{"formula": "antipolar orthorhombic (Pbca) Hf0.5Zr0.5O2 doped with 12.5 cat.% Eu, charge-compensated by oxygen vacancies on 3.12% of the O sites", "case": "zero stress, one Hf14Zr14Eu4O62 special quasirandom structure (SQS)", "xc": "HSE06 on r2SCAN+rVV10 geometries", "remark": "not checked against measurements; 4f levels left out", "energy of the highest filled state with respect to the polar Pca2_1 phase's, with the anions as the alignment reference [eV]": -0.05, "CBM position referenced to the CBM of the polar Pca21 phase, using anion alignment [eV]": -0.04}
{"formula": "thulium-doped tetragonal ZrO2 (space group P42/nmc) with Tm on 18.8% of its cation sites and compensating vacancies on 4.69% of its O sites", "case": "zero stress, one Zr26Tm6O61 special quasirandom structure (SQS)", "xc": "HSE06 on r2SCAN+rVV10 geometries", "remark": "not checked against measurements; the polar phase is strongly distorted; nearer to cubic than to tetragonal; 4f levels left out", "energy of the highest filled state with respect to the polar Pca2_1 phase's, with the anions as the alignment reference [eV]": 0.01, "CBM position referenced to the CBM of the polar Pca21 phase, using anion alignment [eV]": 0.30}
{"formula": "antipolar orthorhombic (Pbca) HfO2 doped with 6.25 cat.% Li, charge-compensated by oxygen vacancies on 4.69% of the O sites", "case": "zero stress, one Hf30Li2O61 special quasirandom structure (SQS)", "xc": "HSE06 on r2SCAN+rVV10 geometries", "remark": "not checked against measurements", "energy of the highest filled state with respect to the polar Pca2_1 phase's, with the anions as the alignment reference [eV]": -0.07, "CBM position referenced to the CBM of the polar Pca21 phase, using anion alignment [eV]": -0.15}
{"formula": "monoclinic Hf0.5Zr0.5O2, space group P21/c, with Y on 3.12% and P on 3.12% of cation sites", "case": "zero stress, one Hf15Zr15YPO64 special quasirandom structure (SQS)", "xc": "HSE06 on r2SCAN+rVV10 geometries", "remark": "not checked against measurements", "energy of the highest filled state with respect to the polar Pca2_1 phase's, with the anions as the alignment reference [eV]": 0.00, "CBM position referenced to the CBM of the polar Pca21 phase, using anion alignment [eV]": -0.11}
{"formula": "monoclinic (P21/c) HfO2 with Tb on 6.25% of the cation sites and compensating vacancies on 1.56% of the O sites", "case": "stress-free, one quasi-random Hf30Tb2O63 cell", "xc": "HSE06 on r2SCAN+rVV10 geometries", "remark": "not checked against measurements; 4f levels left out", "energy of the highest filled state with respect to the polar Pca2_1 phase's, with the anions as the alignment reference [eV]": 0.05, "CBM position referenced to the CBM of the polar Pca21 phase, using anion alignment [eV]": 0.55}
{"formula": "antipolar orthorhombic (Pbca) Hf0.5Zr0.5O2 with Mg on 6.25% of the cation sites and Ta on 12.5% of the cation sites", "case": "stress-free, one quasi-random Hf13Zr13Ta4Mg2O64 cell", "xc": "HSE06 on r2SCAN+rVV10 geometries", "remark": "not checked against measurements", "energy of the highest filled state with respect to the polar Pca2_1 phase's, with the anions as the alignment reference [eV]": 0.08, "CBM position referenced to the CBM of the polar Pca21 phase, using anion alignment [eV]": -0.14}
{"formula": "antipolar o-ZrO2 (Pbca) with 12.5% of cation sites occupied by Sc and 6.25% by Mo", "case": "zero stress, one Zr26Sc4Mo2O64 special quasirandom structure (SQS)", "xc": "HSE06 on r2SCAN+rVV10 geometries", "remark": "not checked against measurements", "energy of the highest filled state with respect to the polar Pca2_1 phase's, with the anions as the alignment reference [eV]": -0.11, "CBM position referenced to the CBM of the polar Pca21 phase, using anion alignment [eV]": -0.11}
{"formula": "magnesium-doped tetragonal Hf0.25Zr0.75O2 (space group P42/nmc) with Mg on 6.25% of its cation sites and compensating vacancies on 3.12% of its O sites", "case": "zero stress, one Zr23Hf7Mg2O62 special quasirandom structure (SQS)", "xc": "HSE06 on r2SCAN+rVV10 geometries", "remark": "not checked against measurements", "energy of the highest filled state with respect to the polar Pca2_1 phase's, with the anions as the alignment reference [eV]": -0.16, "CBM position referenced to the CBM of the polar Pca21 phase, using anion alignment [eV]": 0.28}
{"formula": "monoclinic (P21/c) Hf0.75Zr0.25O2 with Al on 12.5% of the cation sites and compensating vacancies on 3.12% of the O sites", "case": "stress-free, one quasi-random Hf21Zr7Al4O62 cell", "xc": "HSE06 on r2SCAN+rVV10 geometries", "remark": "not checked against measurements", "energy of the highest filled state with respect to the polar Pca2_1 phase's, with the anions as the alignment reference [eV]": 0.05, "CBM position referenced to the CBM of the polar Pca21 phase, using anion alignment [eV]": 0.11}
{"formula": "monoclinic Hf0.5Zr0.5O2, space group P21/c, with Al on 6.25% and W on 3.12% of cation sites", "case": "zero stress, one Zr15Hf14Al2WO64 special quasirandom structure (SQS)", "xc": "HSE06 on r2SCAN+rVV10 geometries", "remark": "not checked against measurements", "energy of the highest filled state with respect to the polar Pca2_1 phase's, with the anions as the alignment reference [eV]": 0.06, "CBM position referenced to the CBM of the polar Pca21 phase, using anion alignment [eV]": -0.10}